BiTa<sub>7</sub>O<sub>19</sub> [P6<sub>3</sub>22] by DFT-r2SCAN => ∂E<sub>g</sub>/∂p 4.9 meV/GPa, calculated slope of E<sub>g</sub> versus the natural logarithm of volume -1.00 eV, calculated dE_g^dir/d ln V -1.90 eV, inverse volume compressibility 206 GPa
MgSnP2 [I-42d] by DFT-r2SCAN => ∂E<sub>g</sub>/∂p 86.6 meV/GPa, calculated slope of E<sub>g</sub> versus the natural logarithm of volume -5.44 eV, calculated dE_g^dir/d ln V -5.44 eV, inverse volume compressibility 62.9 GPa
Sc3VO6 [R-3] by r2SCAN+U => ∂E<sub>g</sub>/∂p -4.3 meV/GPa, calculated slope of E<sub>g</sub> versus the natural logarithm of volume 0.81 eV, calculated dE_g^dir/d ln V 0.65 eV, volume dependence of the magnetic moment, ∂ln m/∂ln V 0.10, inverse volume compressibility 188 GPa
AgScSnSe<sub>3</sub> [Cmcm] by DFT-r2SCAN => ∂E<sub>g</sub>/∂p -159 meV/GPa, calculated slope of E<sub>g</sub> versus the natural logarithm of volume 5.43 eV, inverse volume compressibility 34.1 GPa